First-principles data

According to hybrid DFT (HSE06), a regular Si-Si bond with added 2 H near the interface of SiO2 on Si(001) (0.2 Å deep in a-SiO2, measured from interface 2) (remark: one site in one model; one charge is only metastable; the passivant doesn't stay bonded at the defect; the defect moves or rebonds away from this site; this method missed its lab check) has a transition level above valence band of Si (+1/0) of -1.10 eV.